Calculated properties

With r2SCAN molecular dynamics, we obtain for one impact of a neutral 35 eV Ar atom on clean Si(100)-p(2×2) with buckled dimers (normal incidence, aimed at a point 0.1 Å from the middle of the widest gap between the top atoms, trajectory passing 2.00 Å from a Si atom 1.4 Å below the top and 0.10 Å from a Si atom 2.7 Å below the top, slab at 0 K, depth measured down from the host's highest atom, negative above it) (remark: one trajectory, not a mean) a distance from the impinging particle to its closest neighbor after 31.1 fs of simulation time of 1.48 angstrom, a distance from the impinging particle to its closest neighbor after 38.8 fs of simulation time of 1.97 angstrom, a distance from the impinging particle to its closest neighbor after 201.2 fs of simulation time of 2.50 angstrom, a distance from the impinging particle to its closest neighbor after 369.2 fs of simulation time of 3.01 angstrom, a distance from the impinging particle to its closest neighbor after 528.2 fs of simulation time of 3.06 angstrom and a distance from the impinging particle to its closest neighbor after 651.2 fs of simulation time of 4.16 angstrom.